| crystal | functional | remark | result |
|---|---|---|---|
| non-crystalline HfO₂–MgO–La₂O₃ (56.4 mol% HfO₂, 41 mol% MgO, 2.6 mol% La₂O₃) | r2SCAN | a learned potential made the glass | dielectric constant κ (static) 16.7 |
| a-Fe₆₇Zr₂₀B₁₃ (at.%) | r2SCAN | a learned potential made the glass | mass density 7.180 g/cc; ⟨CN⟩ 12.0; average bond length d_avg 2.640 Å; formation energy E_f -0.000462 eV atom⁻¹ |
| non-crystalline Ta₂O₅–GeO₂ (73.9 mol% Ta₂O₅, 26.1 mol% GeO₂) | r²SCAN+rVV10 | a learned potential made the glass | mass density 6.976 g/cc; E-modulus 86.5 GPa; mean number of nearest neighbours around a cation 5.36; average bond length d_avg 1.924 Å; formation energy E_f -2.85 eV atom⁻¹ |
| non-crystalline Bi₂O₃–ZrO₂–TiO₂ (50.4 mol% Bi₂O₃, 42.1 mol% ZrO₂, 7.5 mol% TiO₂) | r²SCAN+rVV10 | a learned potential made the glass | mass density 7.210 g/cc; E-modulus 54.0 GPa; mean number of nearest neighbours around a cation 5.39; average bond length d_avg 2.216 Å; formation energy E_f -2.13 eV atom⁻¹ |
| non-crystalline Ga₁₅Ge₇Si₆Te₄₃.₉Se₂₈.₁ (at.%) | r²SCAN+D3 | a learned potential made the glass | energy of formation -0.201 eV atom⁻¹ |
| non-crystalline Ge₃₅As₉Se₅₆ (at.%) | r²SCAN+rVV10 | a learned potential made the glass | mass density 4.424 g/cc; E-modulus 21.1 GPa; ⟨CN⟩ 2.76; average bond length d_avg 2.415 Å; formation energy E_f -0.151 eV atom⁻¹ |
| non-crystalline HfO₂–La₂O₃–Al₂O₃–Y₂O₃ (49.6 mol% HfO₂, 19.5 mol% La₂O₃, 18 mol% Al₂O₃, 12.8 mol% Y₂O₃) | r²SCAN with HSE06's shift | a learned potential made the glass | computed optical band gap Eg from the Tauc plot 5.63 eV; refractive index n at λ = 633 nm 1.978 |
| non-crystalline SiO₂–CaO–B₂O₃–TiO₂ (61.3 mol% SiO₂, 18.3 mol% CaO, 7.5 mol% B₂O₃, 12.9 mol% TiO₂) | r²SCAN+rVV10 | a learned potential made the glass | mass density 2.612 g/cc; E-modulus 67.9 GPa; mean number of nearest neighbours around a cation 4.33; average bond length d_avg 1.819 Å; formation energy E_f -3.02 eV atom⁻¹ |
| non-crystalline Si₆₆N₃₄ (2.657 g/cm3) | r²SCAN with HSE06's shift | a learned potential made the glass; this method failed a lab check: refractive index | refractive index n at λ = 633 nm 3.302 |
| non-crystalline HfO₂–Ta₂O₅ (94.7 mol% HfO₂, 5.3 mol% Ta₂O₅) | r²SCAN with HSE06's shift | a learned potential made the glass | computed optical band gap Eg from the Tauc plot 5.07 eV; refractive index n at λ = 633 nm 2.108 |
| non-crystalline Ge₂₂Te₃₁Se₄₇ (at.%) | r²SCAN with HSE06's shift | a learned potential made the glass; this method failed a lab check: Tauc gap, between like materials | computed optical band gap Eg from the Tauc plot 1.08 eV |
| non-crystalline Si₀.₉Zr₀.₁O₀.₃₅N₁.₁ | r²SCAN+rVV10 | a learned potential made the glass | mass density 3.262 g/cc; E-modulus 202 GPa; mean number of nearest neighbours around a cation 4.20; average bond length d_avg 1.785 Å; formation energy E_f -1.52 eV atom⁻¹ |
| non-crystalline La₀.₅₄Y₀.₂₄Al₀.₂₂O₀.₇₇N₀.₄₉ | r2SCAN | a learned potential made the glass | dielectric constant κ (static) 23.2 |
| non-crystalline HfO₂-ZrO₂ (molar ratio 65:35) | r2SCAN | a learned potential made the glass | dielectric constant κ (static) 20.5 |
| a-Co₅₆Hf₉B₂₄P₁₁ (at.%) | r2SCAN | a learned potential made the glass | mass density 8.847 g/cc; average bond length d_avg 2.422 Å; formation energy E_f -0.239 eV atom⁻¹ |
| amorphous In54Sn40Si6 oxide | r²SCAN+rVV10 | a learned potential made the glass | mass density 6.526 g/cc; E-modulus 111 GPa; mean number of nearest neighbours around a cation 5.71; average bond length d_avg 2.105 Å; formation energy E_f -1.85 eV atom⁻¹ |